Computed values

rVV10 gives a neutral vacancy on the Nb sublattice (next to 3 S and 3 Se) in Sn₂Nb₂S₇Se [P3m1] (36-atom simulation cell) a density of states within about 0.4 eV of the Fermi level of 0.291 states/eV per atom.

mBEEF gives a Fe substitutional on vanadium in intermetallic TiVPt₆ [P4/mmm] (sublattice concentration 1/4) a density of states within about 0.4 eV of the Fermi level of 0.661 states/eV per atom, a spin polarisation near the Fermi level of 21.00 %, a net spin moment of the cell of 9.729 μB and a largest spin moment on one atom of 3.612 μB.

AM05 gives intermetallic Ru₇Ir₅ [P3m1] a density of states within about 0.4 eV of the Fermi level of 0.839 states/eV per atom.

GGA-PBEsol predicts that a neutral Ir vacancy in TaRu3IrCo3 [P-4m2] (32-atom cell) has a density of states within about 0.4 eV of the Fermi level of 1.273 states/eV per atom.

mBEEF predicts that a B substitutional on C (site 6 of 6) in Ge₃Si₅C₆ [P1] (sublattice concentration 1/12) has a density of states within about 0.4 eV of the Fermi level of 0.024 states/eV per atom.

AM05 predicts that a neutral O interstitial defect in lanthanum yttrium rhodium antimonide La₂YRh₄Sb₃ [P-4m2] (30-atom simulation cell) has a density of states within about 0.4 eV of the Fermi level of 0.668 states/eV per atom.

HSE06 gives Sn substituting for Al in CaAuAl [P4/nmm] (1 in 8) a density of states within about 0.4 eV of the Fermi level of 0.359 states/eV per atom.

LDA predicts that a Ta substitutional on Hf (site 2 of 3) in Hf₃S₄Te₂ [P3m1] (sublattice concentration 1/12) has a density of states within about 0.4 eV of the Fermi level of 0.306 states/eV per atom.